DFT results

crystal  space group  system  functional  result
Ti2Mo2S5Se3  P3m1, No. 156  shear strain of +1.12% between the [11-20] and [1-100] directions  r²SCAN  density of electronic states g(E) within roughly 0.4 eV on either side of the Fermi level 0.243 states/eV per atom
LaZnInGa2  Imm2, No. 44  -  PET-OMAD-S (machine-learned potential)  minimum optical phonon frequency ω_min at the Γ point (imaginary modes negative) 41.77 1/cm